DFT results

Compound, Space group, Case, Functional, Remark, Result
corundum (alumina), -, "Hf incorporated on the Al sublattice (Hf_Al), charge state +1", GGA-PBEsol, -, d_Hf–O (3 nearest O) 1.97 Å; Hf–O stretching force constant for the 3 nearest O neighbors 15.9 eV/Å²; distance from Hf to each of its 4th through 6th closest O neighbors 2.11 Å; Hf–O stretching force constant for the 4th to 6th nearest O atoms 5.6 eV/Å²
β-Ga2O3, C2/m, "Cr on Ga's site, charge 0, spin 3/2, on the Ga site with 6 O at a mean 2.00 Å, about Cs symmetry, nucleus: Ga with 4 O at 1.83 to 1.87 Å, 3.35 Å from the atom with the most spin, mean of 2 alike", HSE, the isotropic part lacks core polarization, Fermi contact term for ⁶⁹Ga 11.1 MHz; Ga-69 dipolar hyperfine constant A_dip (A∥ = A_iso + 2A_dip) 0.81 MHz
"free-standing wz-AlN(0001) (bulk space group P6_3mc, thickness of 6 cation layers)", -, "2×2 cell (33 Å²), adsorbed ion pairs at 2 per cell, F⁻ on the positive face, H⁺ on the negative face", HSE06 on r²SCAN+rVV10 geometries, this method missed its lab check; sensitive to the arrangement of H; the k-mesh can miss a band edge, ionization energy from the bulk VBM at the positive polar surface 8.38 eV; IE from the bulk valence band edge (P⁻ face) 7.88 eV
amorphous In-Ga-Zn oxide (In:Ga:Zn = 1:1:2), -, "O atom (bonded to 1 Ga and 2 Zn; 3.69 Å from the defect) at interstitial H (charge +1; as a hydroxyl; nearest metals Ga at 2.5 Å, Zn at 2.6 Å, Zn at 2.6 Å, Ga at 2.7 Å and In at 2.7 Å)", HSE06 on r²SCAN geometries, "such values missed their lab check; a learned potential made the glass; the sign means little, as η is near 1", ¹⁷O quadrupolar coupling constant C_Q -4.44 MHz
La-substituted wurtzite Al₀.₈₃Sc₀.₁₇N (8.33% cation-site substitution), -, "no applied stress, one SQS realization with cell contents Al₃₆Sc₈La₄N₄₈", r²SCAN, the same calculation in r2SCAN+rVV10 missed its lab check, εxx^∞ (x ⊥ c) 5.07; optical dielectric constant along the c-axis 5.22
gas-phase negative ion formation via e⁻ + IrFCl₃ → IrCl₃⁻ + F, -, -, ωB97M-V//ωB97X-D3(BJ), not checked against measurements; a ground state's spin is unsure, minimum energy thermochemically required for the reaction at 0 K -0.51 eV
CHNH(ads) → HCN(ads) + H(ads) on the Ru(101̄5) surface, -, -, harmonic transition-state theory on r²SCAN+rVV10//rev-vdW-DF2, the same calculation in rev-vdW-DF2 missed its lab check on barriers, "log10(kf/s⁻¹) at 200 °C 3.1; log10(kf/s⁻¹) at 300 °C 4.9; log10(kf/s⁻¹) at 400 °C 6.2; log10 of the site-normalized backward rate constant in s⁻¹ at unit coverages, 300 °C 0.0"
SiBr4 adsorbed on Si-terminated Mo5Si3(110), -, -, rev-vdW-DF2, this method missed its lab check on binding energies, "harmonic ΔG_ads at 200 °C, 10 Pa 0.77 eV; harmonic ΔG_ads at 300 °C, 10 Pa 1.02 eV; harmonic ΔG_ads at 400 °C, 10 Pa 1.27 eV"
gaseous AgCl(C2H4), -, name: chloro(ethylene)silver, B2GP-PLYP-D3(BJ)//ωB97X-D3(BJ), not checked against measurements, ionisation energy (vertical) 9.48 eV; adiabatic ionization potential 9.41 eV; vertical electron affinity (VEA) 0.08 eV; EA_adiab 0.67 eV; VDE (anion) 1.50 eV
"bare Si(100), with buckled dimers (p(2×2)) versus amorphous Si2N2O with 1.7 NH2, 3.4 OH and 3.4 NH per nm²", -, "initial uptake of Ge2H6 with no inhibitor, precursor at 10 Pa", transition-state theory on optB88-vdW//r²SCAN+rVV10 (no better than guessing on published processes), "r2SCAN+rVV10 missed its lab check on sticking probabilities; first steps on ideal surfaces, not a film's selectivity; one patch of a glass that a learned potential made; the limits are for a further step that takes 1 s or no time; the slab has a lower form; this approach missed its lab check on selectivity; uptake on Si2N2O is rough", "lower limit of the log10 uptake rate ratio (bare Si/Si₂N₂O) at 600 °C 8.6; upper-bound log10 relative uptake rate on clean, unpassivated Si with respect to Si₂N₂O at 600 °C 10.5"
"Cl–Cr pair (neutral atoms, isolated)", -, "lowest state found, impact parameter b = 0, vs. Ecm", scalar-relativistic MP2, not checked against measurements, turning-point distance for a collision energy of 1 eV 1.627 Å; turning-point distance for a collision energy of 3 eV 1.557 Å; turning-point distance for a collision energy of 10 eV 1.403 Å; turning-point distance for a collision energy of 30 eV 1.184 Å; turning-point distance for a collision energy of 100 eV 0.908 Å; turning-point distance for a collision energy of 300 eV 0.699 Å
clean TiN(100) surface, -, "surface Ti atom (bonded to 5 N, and to N of the adsorbate; 0.1 Å above the adsorbate-free surface's top heavy atom) beside intact adsorbed pyridine, surface concentration Γ = 0.86 nm⁻²", PBEsol ΔSCF on r²SCAN+rVV10 geometries, "its lab check passed, but had no case like this", Ti 2p3/2 binding energy shift relative to the substrate peak 0.29 eV
gaseous CH3CHF⁺, -, "singlet, cation of: 1-fluoroethyl radical", ωB97X-D3(BJ), -, F Hirshfeld charge 0.12 e; net charge on the CH group from Hirshfeld population analysis 0.51 e; net charge on the CH₃ group from Hirshfeld population analysis 0.37 e
glassy InGaZnO₄, -, "Ga atom (bonded to 4 O; 3.27 Å from the defect) at interstitial H (charge -1; as a hydroxyl; nearest metals Zn at 2.4 Å, In at 2.6 Å, In at 2.6 Å, Zn at 2.8 Å and In at 3.2 Å)", HSE06 on r²SCAN geometries, "such values missed their lab check; a learned potential made the glass; it may ionize in a larger cell; metals trap two of the electrons, and in HSE06 such forms are almost never as stable as charge +1; includes a lasting rearrangement of the glass", NQCC C_Q for Ga-71 15.8 MHz
rock-salt HfN Σ17 (410)[001] symmetric tilt grain boundary, -, -, RPBE, not checked against measurements, work of separation 1.37 J m-2
gas-phase ion-pair formation e⁻ + ZnEt(NHtBu) → Zn(NHtBu)⁻ + C2H5⁺ + e⁻, -, -, ωB97M-V//ωB97X-D3(BJ), not checked against measurements, minimum energy thermochemically required for the reaction at 0 K 9.70 eV